formula; space group; system; method; remark; surface energy per unit area [J m-2]
(100)-oriented orthorhombic HfWO4 surface; Cmmm, orthorhombic; 13.5 Å thin film; OFR2; doubtful: it includes the strain energy of another functional's geometry; 0.96
(001)-oriented tetragonal La4Y4Sc surface; I4/mmm, tetragonal; 10.1 Å thin film; MACE-MPA-0 (machine-learned potential); -; 0.80